Simulation summary

At the RPBE on rescaled r2SCAN geometries level, an additional Ar atom in a-TiN (mean across simulation boxes, uncorrected for zero-point motion) (remark: not checked against measurements; the glass itself settled at a site, which makes this unsure; a most stable site has a host atom moved to another place, and a lower one may have been missed; leaves out a cell with no converged saddle; for H in metallic glasses such barriers are mostly above the measured ones; a learned potential made the glass) shows a diffusion energy barrier of 4.91 eV.

According to DFT (r2SCAN), an additional Cl atom in a-Ti42C17N41 (mean across simulation boxes, uncorrected for zero-point motion) (remark: not checked against measurements; the glass itself settled at a saddle, which makes this unsure; a site's energy may be too low, if the glass itself settled; a most stable site has a host atom moved to another place, and a lower one may have been missed; an unconverged hop may be higher; leaves out a cell with no converged saddle; for H in metallic glasses such barriers are mostly above the measured ones; a learned potential made the glass) has a diffusion energy barrier of 4.63 eV.

According to RPBE on rescaled r2SCAN geometries, an extra C atom in amorphous TiN (in one cell, at the highest saddle of the easiest endless path, with nearby atoms N 1.44, Ti 2.00, Ti 2.08, Ti 2.24, Ti 2.26, Ti 2.35 Å away, without zero-point energy) (remark: not checked against measurements; a site's energy may be too low, if the glass itself settled; a most stable site has a host atom moved to another place, and a lower one may have been missed; for H in metallic glasses such barriers are mostly above the measured ones; a learned potential made the glass) has a diffusion energy barrier of 3.32 eV.

According to PBEsol on rescaled r2SCAN geometries, an additional Cl atom in a-W2C (mean across simulation boxes, uncorrected for zero-point motion) (remark: not checked against measurements; the glass itself settled at a saddle, which makes this unsure; a most stable site has a host atom moved to another place, and a lower one may have been missed; a site's energy may be too low, if the glass itself settled; for H in metallic glasses such barriers are mostly above the measured ones; a learned potential made the glass) has a diffusion energy barrier of 3.57 eV.

At the PBEsol on rescaled r2SCAN geometries level, an additional C atom in a-Ta50N32O18 (mean across simulation boxes, uncorrected for zero-point motion) (remark: not checked against measurements; a most stable site has a host atom moved to another place, and a lower one may have been missed; a cell of the glass isn't fully settled; the settled glass's own saddles weren't calculated, which makes the barrier unsure; leaves out a cell with no converged saddle; for H in metallic glasses such barriers are mostly above the measured ones; a learned potential made the glass) shows a diffusion energy barrier of 3.66 eV.

According to RPBE on rescaled r2SCAN geometries, an additional Ar atom in a-Ru50Ta50 (in one cell, at the highest saddle of the easiest endless path, with nearby atoms Ta 2.51, Ta 2.60, Ru 2.66, Ta 2.80, Ru 2.93, Ta 3.19 Å away, without zero-point energy) (remark: not checked against measurements; a site's energy may be too low, if the glass itself settled; a most stable site has a host atom moved to another place, and a lower one may have been missed; for H in metallic glasses such barriers are mostly above the measured ones; a learned potential made the glass) has a diffusion energy barrier of 2.74 eV.

According to DFT (r2SCAN), an additional S atom in a-Ta2N (in one cell, at the highest saddle of the easiest endless path, with nearby atoms Ta 2.35, Ta 2.40, Ta 2.41, Ta 2.44, Ta 2.60, N 2.68, Ta 2.68 Å away, without zero-point energy) (remark: not checked against measurements; a most stable site has a host atom moved to another place, and a lower one may have been missed; an unconverged hop may be higher; for H in metallic glasses such barriers are mostly above the measured ones; a learned potential made the glass) has a diffusion energy barrier of 3.47 eV.

According to PBEsol on rescaled r2SCAN geometries, an additional B atom in a-Ti35Al15N50 (mean across simulation boxes, uncorrected for zero-point motion) (remark: not checked against measurements; the glass itself settled at a site, which makes this unsure; the glass itself settled at a saddle, which makes this unsure; a most stable site has a host atom moved to another place, and a lower one may have been missed; a site's energy may be too low, if the glass itself settled; a cell of the glass isn't fully settled; the settled glass's own saddles weren't calculated, which makes the barrier unsure; for H in metallic glasses such barriers are mostly above the measured ones; a learned potential made the glass) has a diffusion energy barrier of 3.07 eV.